DFT results

Compound & Space group & Method & Remark & Result & expt. \\
\hline
OsRh & P-6m2 & r2SCAN & - & formation energy 0.06 eV/atom & - \\
LaPd$_{2}$B$_{2}$C & I4/mmm & PBE & - & mean atomic volume 13.6 A^3/atom & - \\
TlTaBr$_{8}$ & P-1 & r²SCAN+rVV10 & - & lowest optical phonon frequency at Γ -7 cm^-1; highest phonon frequency at Γ with the non-analytical term correction 251 cm^-1 & - \\
SrS$_{3}$ & P-42$_{1}$m & r²SCAN, fully quasi-harmonic & - & mean linear thermal expansion coefficient at 300 K within the full quasi-harmonic approximation (r2SCAN) 27.7 ppm/K & - \\
Pt$_{4}$CuAl$_{7}$ & P-43m & r2SCAN & - & solar absorptance of a flat surface 22 %; LSPR quality factor −ε′/ε″ (λ = 532 nm) 1.61; optical reflectivity at a wavelength of 532 nm 74 %; luminous transmittance in daylight (10 nm film) 39 %; reflectance contrast between polarisations at 532 nm 0 points & - \\
Nd$_{2}$SbTe & P4/mmm & r²SCAN+rVV10 & - & density 6.96 g/cc; energy relative to competing phases 7 meV per atom; total density of states (TDOS) at E$_{F}$ 0.36 per eV per atom & - \\
Ca$_{3}$Cu$_{2}$O$_{5}$ & Immm & rev-vdW-DF2 & - & mean atomic volume 12.2 A^3/atom & - \\
B2O3 & P42/mnm & r2SCAN & - & density 2.76 g/cc; atomization energy per atom 6.64 eV/atom & B2O3 (amorphous): density = 1.844 g/cm³ (298 K, glass, 18-25 C); B2O3 (phase not stated): cohesive energy = 6.467 eV per atom (heats of formation) \\
AlB2-type ScB$_{2}$ & P6/mmm & linear response in PBEsol & - & λ$_{ep}$ 0.30 & - \\
LaMo$_{2}$Si$_{2}$B & P4/mmm & PBEsol & - & average linear CTE at 300 K from full quasi-harmonic PBEsol calculations 6.7 ppm/K; proportion of the expansion from γ > 0 modes offset by γ < 0 modes at 300 K in PBEsol 0.0 % & - \\
CsTlBi$_{2}$S$_{4}$ & R-3m & r²SCAN+rVV10 & without LO-TO splitting & top zone-centre optical mode 262 cm^-1 & - \\
Zr$_{2}$TiAlH & P4/mmm & anisotropic Eliashberg theory in PBEsol & - & superconducting transition temperature from anisotropic Eliashberg theory 3.4 K & - \\